Crystal	Space group	Case	Method	Remark	Result
dissociation of adsorbed NHN into adsorbed N2 and H on Mo(110)	-	-	RPBE//rev-vdW-DF2	not checked against measurements	Δ_rE for separately adsorbed species -0.35 eV
tantalum monocarbide	Fm-3m, #225	hydrogen interstitial defect, p(H2) = 1 bar, compound formation neglected	PBEsol on rescaled r2SCAN geometries	not checked against measurements	common logarithm of the equilibrium H-to-host atom ratio in solid solution at 100 °C -32.0; common logarithm of the equilibrium H-to-host atom ratio in solid solution at 400 °C -19.1; common logarithm of the equilibrium H-to-host atom ratio in solid solution at 800 °C -13.1
low-cristobalite SiO2(101) carrying 4.9 surface-bound Cl per nm²	-	inhibitor layer of aniline (bound by aniline + Cl* → C6H6N* + HCl), lateral cell area: 1.63 nm²	ωB97M-V//r2SCAN+rVV10	r2SCAN+rVV10 missed its lab check on layers' densities and losses; this layer may not form	ΔE_rxn per added molecule, 3.7 → 4.3 nm⁻² -0.21 eV; ΔE_rxn per added molecule, 4.3 → 4.9 nm⁻² -0.31 eV
surface dissociation step CH3C(CH)OH* + * → CH3C(CH)O* + H* on Ni/Si-terminated NiSi(111)	-	-	RPBE//rev-vdW-DF2	-	E_a from the adsorbed reactant 0.74 eV